{"compound": "VGa2", "space_group": "P6222", "method": "rMS-RPBEl", "D(E) averaged from about 0.2 eV below to about 0.2 eV above EF [states/eV per atom]": 0.790}
{"compound": "Mn2IrN", "space_group": "P-6m2", "method": "r²SCAN", "remark": "doubtful: a missing or small moment may come from starting with too little spin, or none", "D(E) averaged from about 0.2 eV below to about 0.2 eV above EF [states/eV per atom]": 1.014, "mean carrier speed at the Fermi energy [10⁵ m/s]": 3.096}
{"compound": "HgFeRh4Al2", "space_group": "P4/mmm", "method": "LDA", "D(E) averaged from about 0.2 eV below to about 0.2 eV above EF [states/eV per atom]": 0.320, "DOS spin polarization near EF [%]": -33.97, "maximum spin magnetic moment on a single atom [Bohr magnetons]": 3.115}
{"compound": "InBN2", "space_group": "P-3m1", "method": "OFR2", "D(E) averaged from about 0.2 eV below to about 0.2 eV above EF [states/eV per atom]": 0.223}